* CaTi2O4(001)/MoSi2(001) interface: r2SCAN+rVV10 work of separation 1.96 J/m², shortest distance across 1.72 Å, contact potential -1.69 eV
* WO3(001)/GaP(100): r2SCAN+rVV10 with HSE06 band edges valence offset (film less substrate) -1.52 eV, conduction offset (film less substrate) -2.07 eV
* Cu(111)/Li3As(10-10) interface, lattice match 2: r2SCAN+rVV10 shortest distance across 2.36 Å, interface dipole 2.50 eV
* InAs(110)/tetragonal HfO2(100) interface, lattice match 3: r2SCAN+rVV10 work of separation 0.545 J/m², shortest distance across 2.18 Å, interface dipole 0.878 eV
* YPt2(111)/Ru(0001) interface: r2SCAN+rVV10 work of separation 4.23 J/m², shortest distance across 2.72 Å, contact potential -0.206 eV
* Pnma LaRhO3(001) on Fd-3m Si(100), fit 2: r2SCAN+rVV10 work of separation 2.91 J/m², shortest distance across 1.66 Å, interface dipole -0.686 eV
* SrBi2O4(100)/cubic BN(110) interface: r2SCAN+rVV10 work of separation 0.810 J/m², shortest distance across 1.46 Å, interface dipole -2.99 eV
* P213 CoSi(100) on P42/mnm SnO2(100): r2SCAN+rVV10 shortest distance across 1.66 Å, interface dipole -1.60 eV
* In0.5625Al0.1875Ga0.25As0.625P0.375/In0.625Ga0.375As on InP(001): HSE06 + SOC electron barrier from the first layer into the second -0.397 eV, hole barrier from the first layer into the second -0.236 eV, theoretical first layer's gap 1.17 eV, theoretical second layer's gap 0.536 eV
* YbSi2(11-20)/SrF2(111) interface: r2SCAN+rVV10 shortest distance across 2.23 Å, interface dipole 0.575 eV
* AlF3(01-12)/hexagonal GaN(10-10): r2SCAN+rVV10 with HSE06 band edges valence offset (film less substrate) -5.28 eV, conduction offset (film less substrate) 2.27 eV
* Fd-3m LaNi2(100) on I4/mmm MoSi2(001): r2SCAN+rVV10 work of separation 3.48 J/m², shortest distance across 2.20 Å, contact potential -1.13 eV
* Sc2C(10-10)/cubic TaN(100) interface: r2SCAN+rVV10 work of separation 3.15 J/m², shortest distance across 2.09 Å, contact potential -0.181 eV
* I4/mmm Bi2O2Se(103) on Fd-3m Si(110), fit 2: r2SCAN+rVV10 work of separation 1.70 J/m², shortest distance across 1.65 Å, interface dipole -0.122 eV
* CaCl2(100)/LiNbO3(11-20): r2SCAN+rVV10 with HSE06 band edges valence offset (film less substrate) 0.732 eV, conduction offset (film less substrate) 2.74 eV
* In2Se3-oct on MoO3: HSE06 with r2SCAN's spin-orbit shift (remark: unreliable, as it has next to no gap) theoretical lower sheet's gap 3.04 eV, theoretical upper sheet's gap 1.50 eV